| Crystal | Space group | Case | Functional | Remark | Result |
|---|---|---|---|---|---|
| NbMo3Se6Te2 | P1 | selenium-site chlorine (ClSe) (site 1 of 6), 1 in 12 | r2SCAN+D3(BJ) | - | unit cell dimension a 3.361 Å; length of lattice vector b 5.873 Å; unit cell dimension c 13.72 Å; average bond length at the dopant site (3 nearest neighbors) 2.506 Å; change in cell volume per atom -1.020 % |
| RhPt4Al5 | P4/m | - | r2SCAN | - | unit cell dimension a 6.763 Å; unit cell dimension c 3.107 Å |
| beta-Cr2N | P-31m | nitrogen-site arsenic (AsN) (site 1 of 2), 11.1% As | r2SCAN | - | unit cell dimension a 4.841 Å; unit cell dimension c 4.476 Å; average bond length at the dopant site (6 nearest neighbors) 2.296 Å; change in cell volume per atom 6.570 % |
| Fe5Si | P-3m1 | Sn substituting for Si, 1 in 6 | PBEsol | - | unit cell dimension a 3.956 Å; unit cell dimension c 4.851 Å; average bond length at the dopant site (8 nearest neighbors) 2.525 Å; change in cell volume per atom 2.378 % |
| Cs5H4Br | C2/m | - | HSE06 | - | unit cell dimension a 15.54 Å; length of lattice vector b 4.673 Å; unit cell dimension c 11.60 Å; density 3.378 g/cm^3; mean nearest-neighbour distance 3.211 Å; angle between the a and c axes of the conventional cell 119.2 ° |
| LiH3NI | P21 | lithium-site silver (AgLi), 1 in 12 | HSE06+D3 | - | unit cell dimension a 4.502 Å; length of lattice vector b 5.983 Å; unit cell dimension c 7.453 Å; mean nearest-neighbor distance dNN of the dopant site 2.316 Å; change in cell volume per atom 0.658 % |
| tetragonal double perovskite Ba2HoTaO6 | - | - | PBEsol | - | unit cell dimension a 5.912 Å; unit cell dimension c 8.439 Å; density 8.067 g/cm^3; mean nearest-neighbour distance 2.175 Å; shortest nearest-neighbor distance 1.994 Å |
| CrMoCN | P3m1 | - | PBEsol | - | unit cell dimension a 2.782 Å; unit cell dimension c 5.399 Å; density 7.983 g/cm^3; mean nearest-neighbour distance 2.066 Å; shortest nearest-neighbor distance 2.030 Å |
| In2Ga5P7 | Cm | Cd substituting for In (site 2 of 2), 1 in 4 | r2SCAN | - | unit cell dimension a 13.09 Å; length of lattice vector b 3.898 Å; unit cell dimension c 11.94 Å; average bond length at the dopant site (4 nearest neighbors) 2.538 Å; change in cell volume per atom -0.331 % |
| Ga3AlPAs3 | P3m1 | phosphorus-site sulfur (SP), 1 in 4 | r2SCAN | - | unit cell dimension a 3.985 Å; unit cell dimension c 12.99 Å; average bond length at the dopant site (4 nearest neighbors) 2.489 Å; change in cell volume per atom 0.803 % |
| hexagonal WSi2 | - | silicon-site carbon (CSi), 1 in 18 | r2SCAN | - | unit cell dimension a 4.570 Å; unit cell dimension c 6.541 Å; average bond length at the dopant site (10 nearest neighbors) 2.571 Å; change in cell volume per atom -1.413 % |
| Mg3Se2S | Cm | - | r2SCAN | - | unit cell dimension a 7.152 Å; length of lattice vector b 4.130 Å; unit cell dimension c 10.13 Å; density 2.918 g/cm^3; mean nearest-neighbour distance 2.506 Å; average nearest-neighbor distance around S (CN = 4) 2.484 Å |
| Fe6Co5Ni | P-3m1 | - | PBEsol | - | unit cell dimension a 3.960 Å; unit cell dimension c 9.715 Å; density 8.663 g/cm^3; mean nearest-neighbour distance 2.416 Å; shortest nearest-neighbor distance 2.408 Å |
| Mg2TiSn | P4/mmm | - | r2SCAN | - | unit cell dimension a 4.232 Å; unit cell dimension c 4.408 Å |
| KLa2TaO6 | R3 | - | HSE06 | - | unit cell dimension a 6.078 Å; unit cell dimension c 14.47 Å |
| CaCu3Se3 | R-3 | calcium-site lead (PbCa), 1 in 4 | r2SCAN | - | unit cell dimension a 6.918 Å; unit cell dimension c 20.85 Å; average bond length at the dopant site (6 nearest neighbors) 3.022 Å; change in cell volume per atom 1.635 % |
| BaTlAs | P3m1 | thallium-site cadmium (CdTl), 1 in 9 | r2SCAN | - | unit cell dimension a 4.635 Å; unit cell dimension c 5.400 Å; average bond length at the dopant site (3 nearest neighbors) 2.804 Å; change in cell volume per atom -0.857 % |
| β-As2Te3 | - | tellurium-site lithium (LiTe) (3-fold site), 1 in 21 | r2SCAN+rVV10 | - | unit cell dimension a 4.048 Å; unit cell dimension c 29.55 Å; average bond length at the dopant site (3 nearest neighbors) 2.947 Å; change in cell volume per atom -1.099 % |
| SrGaP | Pnma | - | r2SCAN | - | unit cell dimension a 7.271 Å; length of lattice vector b 4.608 Å; unit cell dimension c 8.719 Å |
| alpha-SrUO4 | - | oxygen-site nitrogen (NO) (10-fold site), 1 in 16 | PBEsol | - | unit cell dimension a 3.895 Å; unit cell dimension c 18.55 Å; average bond length at the dopant site (10 nearest neighbors) 2.499 Å; change in cell volume per atom 0.648 % |
| LaCo | P63/mmc | Ir substituting for Co, 1 in 16 | PBEsol | - | unit cell dimension a 4.672 Å; unit cell dimension c 4.612 Å; average bond length at the dopant site (2 nearest neighbors) 2.388 Å; change in cell volume per atom 1.173 % |
| Rb2Sb2SSe3 | P1 | selenium-site chlorine (ClSe) (site 2 of 3), 1 in 12 | HSE06 | - | unit cell dimension a 6.742 Å; length of lattice vector b 7.059 Å; unit cell dimension c 7.133 Å; change in cell volume per atom -0.793 % |
| Ag2GeS3 | Cm | - | HSE06 | - | unit cell dimension a 7.069 Å; length of lattice vector b 11.96 Å; unit cell dimension c 6.443 Å |
| GaAl3B4N8 | Cm | O substituting for N (site 3 of 8), 1 in 16 | r2SCAN | doubtful: the cells may differ in a second way, such as a distortion that only some of them made, so their differences needn't come from the stated change | unit cell dimension a 19.13 Å; length of lattice vector b 2.797 Å; unit cell dimension c 5.231 Å; average bond length at the dopant site (2 nearest neighbors) 1.614 Å; change in cell volume per atom 1.785 % |
| Y6AsSe5 | C2/m | - | r2SCAN | - | unit cell dimension a 7.071 Å; length of lattice vector b 12.24 Å; unit cell dimension c 7.077 Å |
| KNaWO2F4 | P4/nmm | N substituting for O (site 1 of 2), 12.5% N | HSE06 | - | unit cell dimension a 6.004 Å; unit cell dimension c 8.457 Å; mean nearest-neighbor distance dNN of the dopant site 1.723 Å; change in cell volume per atom 0.333 % |
| IrGaGe2 | Cmcm | - | r2SCAN | - | unit cell dimension a 3.922 Å; length of lattice vector b 8.567 Å; unit cell dimension c 7.866 Å; density 10.23 g/cm^3; mean nearest-neighbour distance 2.503 Å; shortest nearest-neighbor distance 2.490 Å |
| MgCd2Hg2Te5 | Cm | cadmium-site antimony (SbCd) (site 2 of 2), 1 in 6 | r2SCAN | - | unit cell dimension a 8.085 Å; length of lattice vector b 4.650 Å; unit cell dimension c 19.27 Å; average bond length at the dopant site (4 nearest neighbors) 3.068 Å; change in cell volume per atom 1.879 % |
| SrTa4O11 | P6322 | oxygen-site carbon (CO) (site 3 of 3), 1 in 22 | HSE06 | - | unit cell dimension a 6.308 Å; unit cell dimension c 12.46 Å; average bond length at the dopant site (2 nearest neighbors) 2.134 Å; change in cell volume per atom 1.638 % |
| CsRbCd2Sb2 | P4mm | - | r2SCAN | - | unit cell dimension a 4.947 Å; unit cell dimension c 8.870 Å |
| ScPdSn | P-62c | palladium-site nickel (NiPd) (10-fold site), 1 in 12 | r2SCAN | doubtful: the k-mesh, or the interpolation on it, may be too coarse | unit cell dimension a 7.457 Å; unit cell dimension c 7.210 Å |
| Sc4Pt3Ga | R-3m | gallium-site indium (InGa), 1 in 4 | r2SCAN | - | unit cell dimension a 4.680 Å; unit cell dimension c 23.04 Å; average bond length at the dopant site (14 nearest neighbors) 3.065 Å; change in cell volume per atom 1.091 % |